At the LC-ωPBE-D3(BJ)/SMD//B3LYP-D4 with no outer waters and a literature proton hydration energy level, the conversion of aqueous [Hg(C3H4N2)(H2O)5]²⁺ to [Hg(C3H4N2)(OH)(H2O)]⁺ and H⁺ accompanied by loss of 3 H2O molecules (ligand, in any protonation state: pyrazole) (remark: the same calculation in ωB97M-V/SMD missed its lab check; the method's mean absolute error on like measurements is 4.1 log units) shows an ionisation constant pKa at 25 °C of -4.4.